DFT results

PBEsol gives ordered Ta0.75Nb0.25NO (C2, No. 5) a static relative permittivity of 37.7. r2SCAN gives a sheet of AlBiSe a lattice parameter a of 3.988 Å, a lattice parameter b of 7.598 Å and a thickness between the outermost atoms of 3.147 Å. PBEsol+D3(BJ) predicts that the (110) face of ordered HgSe0.5Te0.5 (Pmn2_1, No. 31) (12.0 Å slab) has a VBM depth below vacuum of 5.39 eV. r²SCAN+SOC gives Bi substituting for Sn in CaIrGaSn (Cmc21) (1 in 8) a DOS near E_F (about ±0.4 eV) of 0.418 states/eV per atom. r²SCAN+D3(BJ)-ATM gives the P_S defect in Be1 S2 Zn1 (P-4m2, No. 115) (1 out of 16) a computed largest energy gap near the Fermi level of 2.393 eV and a computed ε(lowest unoccupied) − ε(highest occupied) of 0.377 eV. HSE06 gives the (110) surface of ZnAl (P4/mmm) (7.9 Å film) a vacuum work function of 4.54 eV. AM05 predicts that Ni7 Pd3 (P-6m2, No. 187) has a DOS near E_F (about ±0.4 eV) of 1.636 states/eV per atom, a near-E_F spin polarization of -58.64 % and a max. atomic spin moment m_s of 0.737 Bohr magnetons. optB88-vdW gives TiAuAl (F-43m) a computed largest energy gap near the Fermi level of 0.744 eV and a computed ε(lowest unoccupied) − ε(highest occupied) of 0.744 eV. r2SCAN gives B2 Ta3 (P4/mbm, No. 127) a DOS near E_F (about ±0.4 eV) of 0.259 states/eV per atom. BEEF-vdW gives the V_Pd^{0} defect (site 4 of 5) in Ag1 Pd14 Sc1 (P4/mmm, No. 123) (calculated in a cell of 32 atoms) a DOS near E_F (about ±0.4 eV) of 1.210 states/eV per atom. HSE06 gives a neutral Te vacancy (next to 6 Sn) in InSn3Te4 (P4/mmm) (32-atom cell, from the pure elements) (remark: doubtful: it includes the strain energy of another functional's geometry) a formation enthalpy of 1.86 eV. LDA gives the Sb_Mg defect in MgCN2 (magnesium carbodiimide) (P6_3/mmc, No. 194) (1 out of 18) (remark: doubtful: it includes the strain energy of another functional's geometry) a substitution energy E_sub of 6.50 eV.